First-principles data

When a neutral $\mathrm{Mg_{i}}$ center in MgPt$_6$Bi (P4/mmm, No. 123) (32-atom cell) is calculated with DFT-HSE06, the density of states within about 0.4 eV of the Fermi level is 0.340 states/eV per atom.

We ran DFT-r2SCAN on a $\mathrm{Ti_{Cr}}$ center in MnZnCr$_4$S$_8$ (I$\bar{4}$m2, No. 119) (1 in 8) and found that its lattice constant a is 7.124 Å, its lattice constant c is 10.06 Å, its mean distance from the doped site to its 6 nearest neighbours is 2.470 Å and its change in volume per atom is 0.770 %.

We ran DFT-PBEsol on In$_4$GaNAs$_4$ (I$\bar{4}$, No. 82) (remark: without LO-TO splitting) and found that its top optical phonon is 476 cm⁻¹.

We ran r2SCAN+D3(BJ)-ATM on the (010) Ga$_2$O$_3$ surface (Pbcn, No. 60) (5.0 Å film) and found that its ionization potential is 6.77 eV.

When the (100) In$_2$GeTe$_6$ surface (C2/c, No. 15) (12.4 Å film) is calculated with DFT-PBEsol, the calculated smallest direct gap is 0.284 eV.

When a neutral $\mathrm{v_{Pd}}$ center in Ca$_2$Pd$_3$Ag (R$\bar{3}$m, No. 166) (24-atom cell) is calculated with DFT-r2SCAN, the density of states within about 0.4 eV of the Fermi level is 0.383 states/eV per atom.

When Bi$_3$S$_4$ (R$\bar{3}$m, No. 166) is calculated with optB86b-vdW, the density of states within about 0.2 eV of the Fermi level is 0.336 states/eV per atom.

We ran BEEF-vdW on LaRh$_4$Ge$_2$ (P4$_2$/mnm, No. 136) (remark: doubtful: it includes the strain energy of another functional's geometry) and found that its energy of formation is -0.67 eV per atom.

We ran optB86b-vdW on the (001) HfB surface (Cmcm, No. 63) (8.0 Å film) (remark: doubtful: it includes the strain energy of another functional's geometry) and found that its surface energy is 3.04 J/m².

We ran r2SCAN+rVV10 on a $\mathrm{Ge_{Ga}}$ center in VFeCoGa (F$\bar{4}$3m, No. 216) (12.5% Ge) (remark: doubtful) and found that its density of states within about 0.4 eV of the Fermi level is 0.561 states/eV per atom, its spin polarisation near the Fermi level is 8.29 %, its net spin moment of the cell is 8.768 μB and its largest spin moment on one atom is 1.476 μB.

We ran DFT-HSE06 on the (110) VNbO$_4$ surface (C2/m, No. 12) (7.3 Å film) and found that its largest spin moment on one atom is 1.618 μB.

When 1T-NbTe2 (P-3m1) is calculated with WC, the density of states within about 0.4 eV of the Fermi level is 0.605 states/eV per atom.

When a $\mathrm{Ge_{Al}}$ center in CuAlSTe (I2$_1$2$_1$2$_1$, No. 24) (1 in 8) is calculated with DFT-r2SCAN, the calculated widest gap near the Fermi level is 0.498 eV and the calculated gap between filled and empty levels is 0.000 eV.

We ran optB88-vdW on a neutral W-on-Mo antisite (site 2 of 5) in WMo11 (Immm) (24-atom cell) and found that its density of states within about 0.4 eV of the Fermi level is 0.673 states/eV per atom.

When a neutral $\mathrm{v_{Nb}}$ center in KAl$_2$NbO$_6$ (C2/c, No. 15) (40-atom cell) is calculated with DFT-PBEsol (remark: doubtful: the cell isn't fully relaxed), the net spin moment of the cell is 5 μB and the largest spin moment on one atom is 0.874 μB.

We ran r2SCAN+SOC on Te substituting for Ir in Ba2IrO4 (I4/mmm) (1 in 5) and found that its density of states within about 0.4 eV of the Fermi level is 0.361 states/eV per atom.

When Ti4GaGeN2 (P-6m2) is calculated with DFT-PBEsol, the density of states within about 0.2 eV of the Fermi level is 0.472 states/eV per atom, the shear modulus (Hill average) is 107.7 GPa, the Young's modulus (Hill average) is 268.8 GPa, the elastic constant C11 is 296.9 GPa, the elastic constant C12 is 108.1 GPa and the elastic constant C13 is 120.5 GPa.

We ran r2SCAN-L on ZrNiCuZn (F$\bar{4}$3m, No. 216) and found that its density of states within about 0.4 eV of the Fermi level is 0.690 states/eV per atom.

We ran DFT-HSE06 on CdHg$_5$Te$_6$ (Pm, No. 6) and found that its calculated gap between filled and empty levels is 0.104 eV.

When the (110) CoPtNi$_2$Al$_2$ surface (P4mm, No. 99) (8.0 Å film) is calculated with DFT-HSE06 (remark: doubtful), the work function is 4.83 eV.

We ran DFT-PBEsol on a $\mathrm{Ta_{W}}$ center in RbWCl$_6$ (R$\bar{3}$m, No. 166) (1 in 4) (remark: doubtful: the cells may be in different spin or electronic states, so their differences needn't come from the stated change) and found that its density of states within about 0.4 eV of the Fermi level is 0.699 states/eV per atom.

When Ti4VC2N3 (R3m) is calculated with SCAN+rVV10, the density of states within about 0.4 eV of the Fermi level is 0.388 states/eV per atom.

When a $\mathrm{Ba_{Lu}}$ center in scheelite-type LuVO$_4$ (I4$_1$/a, No. 88) (1 in 4) is calculated with r2SCAN+D3(BJ)-ATM, the net spin moment of the cell is 1 μB and the largest spin moment on one atom is 0.274 μB.

When the (11$\bar{2}$0) Co$_6$Pd surface (R$\bar{3}$m, No. 166) (3.8 Å film) is calculated with DFT-PBEsol, the net moment is 1.62 μB per atom.